Computed values

Compound & Space group & System & Functional & Remark & Result \\
\hline
intermediate of the gas-phase reaction Ru(cyclo[CHCHCHCHN])(EtCp) + Si(NH2)4 → Ru(EtCp)(NH2) + Si(NH2)3(cyclo[NCHCHCHCH]) & - & singlet, whose only reacting bonds are the old Si-N and the new Ru-N; second reactant: a molecular model of an amino group; surface modeled: silicon nitride & ωB97X-D3(BJ) & - & Si-N bond distance (bond that forms during the reaction) 3.42 angstrom; Mayer bond order for the silicon–nitrogen bond established in the course of the reaction 0.00 \\
SiF2N(CH3)2 adsorbed on Si-terminated C54-TiSi2(111) & - & - & optB88-vdW//rev-vdW-DF2 & the same calculation in rev-vdW-DF2 missed its lab check & formation energy relative to CH4(g), NH3(g), SiH4(g), HF(g) and H2(g) -2.48 eV \\
hexagonal wurtzite AlN(0001) slab between the Ti-terminated (111) surfaces of two TiN electrodes shorted together & - & 12 cation layers, rock-salt TiN strained to match the film, abrupt interfaces, single domain, layers numbered along the polarization direction & r2SCAN+rVV10 & not checked against measurements & mean cation Bader charge q_Bader in cation plane 7 2.40 e; mean cation Bader charge q_Bader in cation plane 8 2.40 e; mean cation Bader charge q_Bader in cation plane 9 2.40 e; mean cation Bader charge q_Bader in cation plane 10 2.40 e; mean cation Bader charge q_Bader in cation plane 11 2.40 e; mean cation Bader charge q_Bader in cation plane 12 1.46 e \\
gaseous Sn(OH)(dmap) & - & name: (1-dimethylamino-2-propoxo)(hydroxo)tin & B2GP-PLYP-D3(BJ)//ωB97X-D3(BJ) & not checked against measurements; the ion is at best metastable; a dipole-bound anion wouldn't show in this basis & adiabatic EA with rearrangement of the anion -0.10 eV \\
Al3Sc & Pm-3m & Al-Sc divacancy & PBEsol + transition-state theory with r2SCAN vibrations & the same calculation in r2SCAN missed its lab check on diffusion in compounds; a lower path may exist & log10(D_defect / cm² s⁻¹) at 300 °C -17.7 \\
α-cristobalite SiO2(101) with 4.9 single silanols per nm² & - & Hf atom (in C6H16HfN2; bonded to 2 N, and to 2 O of the surface) of the adsorbed product of the step O-Hf(NEtMe)3* + H → O-Hf(NEtMe)2* + HNEtMe (earlier: Hf(NEtMe)4 binds at O-H and loses NEtMe as HNEtMe), coverage 0.61 per nm² & r2SCAN+rVV10 & the product may have lower forms & Hf-N bond length (min) 2.02 angstrom; maximum Hf–N bond length 2.08 angstrom; d_min(Hf_ads–O_surf) 1.99 angstrom; maximum Hf–O bond distance to the substrate 2.33 angstrom; vertical position with respect to the top non-H surface atom prior to adsorption 1.2 angstrom \\
the aqueous cleavage of the Si-N bond of Si(NH2)2-NH in the ring Si(NH2)2NH(SiH2NH)2 (a cluster model of silicon nitride) by HF & - & 3 further explicit waters, etchant at 1 mol/L, associative path & r2SCAN-D4/SMD//B3LYP-D4 & this method missed its lab check; the change with temperature is unreliable; probably overstates the barrier, as another protonated group would leave first; ωB97M-V's Si-N barriers are far below those from measured etch rates & log10 k (Eyring, per bond, k in s⁻¹, 80 °C, 1 M etchant) 7.4 \\
Hf(CH3O)(MeCp)2(CH3)(NH2) adsorbed on Hf/N-terminated HfN(100) & - & - & rev-vdW-DF2 & the program warned about an electronic state; some starts fell apart, so it may be short-lived & net charge of the adsorbed species by Bader analysis -0.98 e; work-function difference between the surface with and without the adsorbate, one adsorbate per 1.54 nm² -0.31 eV; highest-frequency harmonic mode of the adsorbate 3375 cm-1 \\
a-Si3N4 with 4.3 NH2/nm² and 4.3 NH/nm² & - & reaction N-H* + Ru(EtCp)2 → N-Ru(EtCp)* + EtCpH (Ru(EtCp)2 = bis(ethylcyclopentadienyl)ruthenium) at a full inhibitor layer of benzotriazole (bound by benzotriazole + NH2* → C6H4N3* + NH3; 3.4 per nm²), 1.16 nm² supercell, gas pressure 10 Pa & transition-state theory on rev-vdW-DF2//r2SCAN+rVV10 & not checked against measurements; a structure isn't fully relaxed; from a constrained structure, not a true saddle; its edge-sharing tetrahedra may be unusually reactive; one patch of a glass that a learned potential made; the slab has a lower form; with estimated vibrations & E_a(from adsorbed state, 250 °C) in the Arrhenius rate law 6.38 eV; log10[k(250 °C)/s⁻¹] for the adsorbed precursor state reacting -48.5; log10 of the reaction probability per impingement at T = 250 °C -61.8 \\
perovskite-type SrTiO3/BaZrO3 superlattice with (110) interfaces & - & 3 and 1 cation planes in turn, stress-free, space group Pmc21, pseudocubic axes a ≤ b & PBEsol & the same calculation in r2SCAN+rVV10 missed its lab check; the cell is polar, so this may be a frozen ferroelectric's response; its symmetry isn't settled; omits the quantum motion that keeps real SrTiO3 non-polar & soft TO mode frequency for E ∥ a 32 cm-1; soft-mode wavenumber along b 32 cm-1; wavenumber of the soft transverse optical phonon polarised along c 141 cm-1; fraction of the a-axis ionic permittivity due to the soft mode 0.45; b-axis soft-mode contribution normalized to the b-axis ionic dielectric constant 0.45; c-axis soft-mode contribution normalized to the c-axis ionic dielectric constant 0.33 \\
molybdenum disilicide & I4/mmm & randomly distributed substitutional B on Si sites, 18% of Si sites, equivalent to 12.2 per 100 total lattice sites & r2SCAN on PBEsol geometries & - & N(E_F) 0.31 states/(eV atom) \\
glassy InGaZnO4 & - & O atom (bonded to 1 In, 1 Ga and 1 Zn; 3.88 Å from the defect) at an O vacancy (charge 0; the missing O was bonded to 1 Ga and 3 Zn; nearest metals Ga at 1.5 Å, Zn at 1.5 Å, Zn at 2.6 Å, Zn at 2.7 Å and Ga at 3.6 Å) & LAK on r2SCAN geometries & such values missed their lab check; a learned potential made the glass & ¹⁷O QCC (C_Q) 4.90 MHz \\
a regular O atom near the interface of amorphous Al2O3 on bixbyite In2O3(001) & - & 1.9 Å into the amorphous Al2O3 from interface 2, total charge +1, reaction: O-H → H on another O, sought towards the channel's middle & r2SCAN & one path at one site in one model; only H's modes are counted; not checked against measurements & ZPE correction to E_a,fwd with ordinary hydrogen (protium) -0.135 eV; forward-barrier shift from zero-point motion with deuterium -0.096 eV; change in reverse barrier height due to zero-point energy, H case -0.133 eV; zero-point shift of the backward barrier, ²H -0.094 eV; ΔE_ZPE (reaction, H) -0.002 eV; zero-point energy correction to the reaction energy, with deuterium -0.002 eV \\
Si3Ge (P-4m2) with As on 2.08% of the Ge sites (2.5×10²⁰ cm⁻³) & - & ordered alloy, periodic array of neutral dopants, at the undoped r2SCAN lattice, no spin-orbit coupling & LAK on r2SCAN geometries & not checked against measurements & Fermi-surface band velocity as a fraction of the undoped band's, corrected for folding by the dopant superlattice 0.99; spectral weight of the band crossing E_F after unfolding 91 %; proportion of the band's wavefunction weight on As sites at E = E_F 4.0 %; projected weight of the undoped band on the atom to be replaced, at the Fermi surface 0.9 % \\
SiH(CH3)3 adsorbed on Ir(111) precovered with 11.6 F per nm² & - & 1.03 nm² cell & rev-vdW-DF2 & an adsorbed state may be short-lived & shortest adsorbate-to-substrate H–Ir bond distance 1.67 angstrom; carbon–silicon bond length in the adsorbate 1.85 angstrom; silicon–hydrogen bond length in the adsorbate 1.74 angstrom \\
niobium at the Σ9 (114)[1-10] symmetric tilt grain boundary in bcc molybdenum & - & area per solute atom of 0.84 nm² & r2SCAN & only its sign was checked against measurements & free-surface minus interface segregation energy per solute atom (Rice-Wang, negative = embrittling), with the most stable site on either fracture surface 0.40 eV; change in work of separation per unit area (solute at its most stable site on either fracture surface) 0.08 J/m² \\
aluminum & Fm-3m & Cu_Al–S_Al pair (with S off-center), 108-site cell, d_pair = 5.08 Å, site-to-site distance 4.88 Å, no host neighbors in common, CN(S–Al) = 3 & RPBE on rescaled r2SCAN geometries & the same calculation in r2SCAN missed its lab check on indium's pairs in Cu and Ag; takes r2SCAN's k-mesh correction, which is too large for this functional; may include binding to the vacancy beside S; may not be converged with the k-mesh & E_b (positive if bound) 0.060 eV \\
charge-compensated Y-doped tetragonal Hf0.5Zr0.5O2 (P42/nmc) with Y on 12.5% of cation sites and vacancies on 3.12% of O sites & - & polar-phase (001) in-plane lattice, ε_∥ = 0%, this phase in its lowest-energy epitaxial orientation, single quasirandom Hf14Zr14Y4O62 supercell & HSE06 on r2SCAN+rVV10 geometries & not checked against measurements; the tetragonal cell is distorted, and is tetragonal only on average & calculated VBM–CBM gap (counting any defect levels) 5.55 eV \\
β-nickel monoaluminide & - & Be on the Al site & PBEsol & not checked against measurements & change in defect formation energy at -1.5% volumetric strain under hydrostatic deformation -88 meV; change in defect formation energy at +1.5% volumetric strain under hydrostatic deformation 84 meV; change in defect formation energy at -2% biaxial strain in the (001) plane -100 meV; change in defect formation energy at +2% biaxial strain in the (001) plane 63 meV; formation energy change ΔE_form (uniaxial stress ∥ [100], -1% strain) -14 meV; formation energy change ΔE_form (uniaxial stress ∥ [100], +1% strain) 10 meV \\
wz-Al0.75Sc0.25N with a cation-site Gd concentration of 4.17% & - & zero stress, one Al34Sc12Gd2N48 SQS supercell, best unconstrained minimum-energy path found for switching 48 f.u. & HSE06 on r2SCAN+rVV10 geometries & 4f levels left out & calculated VBM–CBM gap (at the transition state) 3.96 eV \\
nitrogen incorporated in place of oxygen in the amorphous In2O3 network & - & O site, originally CN = 4 with r(O–In) = 2.12, 2.12, 2.18, 2.25 Å & HSE06 & a learned potential made the glass; not checked against measurements, and a related check on crystals missed; one site in one model & (+1/-1) charge transition level above the VBM 1.40 eV \\
ZrO2 (Pca2₁) & - & (111) orientation, -1% biaxial strain, uniform P reversal, SA pathway (O across the cation planes) via Pbcm & PBEsol & not checked against measurements & ferroelectric switching energy barrier 129.9 meV per formula unit; spontaneous polarisation along c, taken as half the switched charge 65.0 μC/cm² \\
hydrogen interstitial defect in a-Ga-Zn-O, Ga/Zn = 2/1 & - & charge state +1, H forms a hydroxyl on an O with one Ga (1.94 Å) and two Zn neighbours (2.11, 2.14 Å), nearest other O 2.15 Å from H & r2SCAN & a learned potential made the glass; this method's wavenumbers just missed their lab check & harmonic O-H stretching frequency 3608 cm-1; r(O–H) 0.974 angstrom; Bader net charge on hydrogen 0.61 e \\
gas-phase dissociation cyclopentanone⁺ → C5H7O (SMILES O=C1[CH]CCC1) + H⁺ & - & - & ωB97M-V//ωB97X-D3(BJ) & not checked against measurements & E_diss at 0 K 8.18 eV \\
dimer-reconstructed Ge(100)-(2×1) surface with each dimer atom capped by one Cl & - & etch step (*Ge)GeCl3 + H(g) → *Ge• + GeHCl3(g) (H• breaking the last Ge-Ge back bond; once the site has reacted with 2 Cl2), 1.28 nm² supercell & transition-state theory on HSE06-D3(BJ)//r2SCAN+rVV10 with a CCSD(T) cluster correction & this method missed its lab check on barriers; includes the strain of a crowded layer; semilocal DFT tends to lower or remove radicals' barriers & log10 of the rate in s⁻¹ at which a free site reacts over the barrier with the gas at 1 Torr, 25 °C -3.0; log10 of the rate in s⁻¹ at which a free site reacts over the barrier with the gas at 1 Torr, 250 °C 0.5; log10 of the rate in s⁻¹ at which a free site reacts over the barrier with the gas at 1 Torr, 600 °C 2.4 \\
cyclo[C(CH2CH3)(O)CHCHCHCH]* + O* → cyclo[C(CH2CH3)(O)CHCCHCH]* + OH* on Rh(211) & - & - & harmonic transition-state theory on optB88-vdW//rev-vdW-DF2 & the same calculation in rev-vdW-DF2 missed its lab check on barriers; a lower minimum lies just before the saddle & log10 k_fwd (s⁻¹ per site, unit coverages) at 200 °C 3.8; log10 k_fwd (s⁻¹ per site, unit coverages) at 300 °C 5.4; log10 k_fwd (s⁻¹ per site, unit coverages) at 400 °C 6.5 \\
Me-amd* + H2O* → HMe-amd* + OH* on the Ru(0001) surface & - & HMe-amd: N,N'-dimethylacetamidine, Me-amd: N,N'-dimethylacetamidinate & rev-vdW-DF2 & this method missed its lab check & activation energy relative to the separately adsorbed reactants 0.18 eV \\
SiH3N(CH3)2 adsorbed on Co/Si-terminated CoSi(100) precovered with 1.3 iPr-amd per nm² & - & 1.56 nm² cell, iPr-amd: N,N'-diisopropylacetamidinate & rev-vdW-DF2 & this method missed its lab check on clean surfaces; it may split as it lands & ΔE_ads (negative for stable adsorption) -1.21 eV \\
substitutional N at the O site in a-InGaZnO with In:Ga:Zn = 1:1:4 & - & original O-site coordination: 1 Ga + 2 Zn at 1.82, 1.89 and 1.92 Å, respectively & HSE06 & a learned potential made the glass; not checked against measurements, and a related check on crystals missed; a single hole may be bound too weakly; one site in one model & (+1/0) charge transition level below the CBM 1.73 eV; (0/-1) charge transition level below the CBM -0.12 eV; (+1/0) charge transition level above the VBM 0.69 eV; (0/-1) charge transition level above the VBM 2.54 eV \\
an isolated pair of neutral Xe and Pt atoms & - & lowest electronic state found, classical scattering by the repulsive part of the potential, by centre-of-mass energy & scalar-relativistic ωB97M-V & not checked against measurements & transport cross section at 100 eV 5.77 Å²; transport cross section at 300 eV 3.87 Å²; transport cross section at 1000 eV 2.27 Å²; transport cross section at 3000 eV 1.27 Å² \\
interstitial H in a non-crystalline In-Ga-Zn mixed oxide (In:Ga:Zn = 3:2:1 by moles of metal) & - & charge 0, H coordinated to Zn at 1.68 Å, nearest-neighbour O of H at 2.27 Å & r2SCAN & a learned potential made the glass & Bader net charge on hydrogen -0.18 e \\
InCl3 adsorbed on the hydroxylated (0001) surface of α-Al2O3, with 15.3 bridging OH groups per nm² & - & molecular adsorption, coverage 0.73 nm⁻² & ωB97M-V//r2SCAN+rVV10 & not checked against measurements; counts from the monomer, though the vapour can be largely dimers & binding energy to the surface (negative if bound) -2.46 eV \\